First-principles data

r2SCAN+U predicts that Zn₂WO₄ [C2/c] (at 300 K) has a κL along a of 1.7 W/(m·K), a lattice thermal conductivity along [010] of 0.94 W/(m·K) and a lattice thermal conductivity along the c axis of 2.2 W/(m·K).
r²SCAN predicts that AgGeO(AsO₄) [C2/c] (at 300 K) has a κL of 3.4 W/(m·K), a lattice contribution to thermal conductivity in the isotopically pure limit of 3.4 W/(m·K), a κ_lat (grain size 100 nm) of 2.8 W/(m·K), a lattice thermal diffusivity of 1.3 mm²/s, an isochoric heat capacity Cv of 2.69 MJ/(m³ K) and a heat-capacity-weighted relative anharmonic linewidth (% of phonon frequency) of 2.6.
r2SCAN+U predicts that La₅V₂O₁₂ [C2] (at 300 K) has a κL along a of 2.6 W/(m·K), a lattice thermal conductivity along [010] of 2.3 W/(m·K) and a lattice thermal conductivity along the c axis of 1.9 W/(m·K).
r²SCAN predicts that Li₂MoO₃(TeO₃) [P2₁/c] (at 300 K) has a κL along a of 2.8 W/(m·K), a lattice thermal conductivity along [010] of 1.9 W/(m·K) and a lattice thermal conductivity along the c axis of 2.2 W/(m·K).
r2SCAN+rVV10 gives Ca₄Te₂SeS [P2/m] (at 600 K) a κL of 2.9 W/(m·K), a lattice contribution to thermal conductivity in the isotopically pure limit of 2.9 W/(m·K), a κ_lat (grain size 100 nm) of 1.9 W/(m·K), a lattice thermal diffusivity of 2.0 mm²/s, an isochoric heat capacity Cv of 1.46 MJ/(m³ K) and a heat-capacity-weighted relative anharmonic linewidth (% of phonon frequency) of 3.5.
r²SCAN gives Sr₂NbN₃ [C2/c] (at 600 K) a κL along a of 1.6 W/(m·K), a lattice thermal conductivity along [010] of 1.3 W/(m·K) and a lattice thermal conductivity along the c axis of 1.3 W/(m·K).
r²SCAN gives V₄Co₅Sb₅ [I4̄] (at 600 K) a κL of 5.9 W/(m·K), a lattice contribution to thermal conductivity in the isotopically pure limit of 5.9 W/(m·K), a κ_lat (grain size 100 nm) of 3.7 W/(m·K), a lattice thermal diffusivity of 2.4 mm²/s, an isochoric heat capacity Cv of 2.42 MJ/(m³ K) and a heat-capacity-weighted relative anharmonic linewidth (% of phonon frequency) of 1.1.
r2SCAN+rVV10 predicts that Li₂BeSiTe₄ [I4̄] (at 600 K) has a κL along a of 2.4 W/(m·K), a lattice thermal conductivity along [010] of 2.4 W/(m·K) and a lattice thermal conductivity along the c axis of 3.1 W/(m·K).
r2SCAN+rVV10 gives Ga4GeSb2Se [I-42m] (at 300 K) a κL of 9.9 W/(m·K), a lattice contribution to thermal conductivity in the isotopically pure limit of 10 W/(m·K), a κ_lat (grain size 100 nm) of 4.9 W/(m·K), a lattice thermal diffusivity of 6.6 mm²/s, an isochoric heat capacity Cv of 1.51 MJ/(m³ K) and a heat-capacity-weighted relative anharmonic linewidth (% of phonon frequency) of 0.86.
r2SCAN+rVV10 gives TlGdSe₂ [R3̄m] (at 600 K) a κL of 0.74 W/(m·K), a lattice contribution to thermal conductivity in the isotopically pure limit of 0.75 W/(m·K), a κ_lat (grain size 100 nm) of 0.64 W/(m·K), a lattice thermal diffusivity of 0.52 mm²/s, an isochoric heat capacity Cv of 1.42 MJ/(m³ K) and a heat-capacity-weighted relative anharmonic linewidth (% of phonon frequency) of 6.2.
r²SCAN gives SrAsO₃ [P1] (at 300 K) a κL of 1.2 W/(m·K), a lattice contribution to thermal conductivity in the isotopically pure limit of 1.2 W/(m·K), a κ_lat (grain size 100 nm) of 1.0 W/(m·K), a lattice thermal diffusivity of 0.61 mm²/s, an isochoric heat capacity Cv of 1.93 MJ/(m³ K) and a heat-capacity-weighted relative anharmonic linewidth (% of phonon frequency) of 6.5.
r²SCAN gives Y6UO12 [R-3] (at 600 K) a κL of 2.7 W/(m·K), a lattice contribution to thermal conductivity in the isotopically pure limit of 2.7 W/(m·K), a κ_lat (grain size 100 nm) of 2.2 W/(m·K), a lattice thermal diffusivity of 0.96 mm²/s, an isochoric heat capacity Cv of 2.77 MJ/(m³ K) and a heat-capacity-weighted relative anharmonic linewidth (% of phonon frequency) of 4.6.
r²SCAN gives ordered Mg₀.₈Cd₀.₂S [P3m1] (at 300 K) a κL of 13 W/(m·K), a lattice contribution to thermal conductivity in the isotopically pure limit of 14 W/(m·K), a κ_lat (grain size 100 nm) of 8.3 W/(m·K), a lattice thermal diffusivity of 8.2 mm²/s, an isochoric heat capacity Cv of 1.58 MJ/(m³ K) and a heat-capacity-weighted relative anharmonic linewidth (% of phonon frequency) of 0.86.
r²SCAN predicts that LaYGa₂O₆ [Pmc2₁] (at 300 K) has a κL of 4.9 W/(m·K), a lattice contribution to thermal conductivity in the isotopically pure limit of 4.9 W/(m·K), a κ_lat (grain size 100 nm) of 3.4 W/(m·K), a lattice thermal diffusivity of 1.7 mm²/s, an isochoric heat capacity Cv of 2.88 MJ/(m³ K) and a heat-capacity-weighted relative anharmonic linewidth (% of phonon frequency) of 2.7.
r2SCAN+U+rVV10 gives MnPdO4 [C2/m] (at 600 K) a κL of 49 W/(m·K), a lattice contribution to thermal conductivity in the isotopically pure limit of 51 W/(m·K), a κ_lat (grain size 100 nm) of 31 W/(m·K), a lattice thermal diffusivity of 14 mm²/s, an isochoric heat capacity Cv of 3.45 MJ/(m³ K) and a heat-capacity-weighted relative anharmonic linewidth (% of phonon frequency) of 0.69.
r²SCAN gives Tm2Cu(SO4)2(TeO3)2 [P-1] (at 600 K) a κL along a of 1.5 W/(m·K), a lattice thermal conductivity along [010] of 1.0 W/(m·K) and a lattice thermal conductivity along the c axis of 1.1 W/(m·K).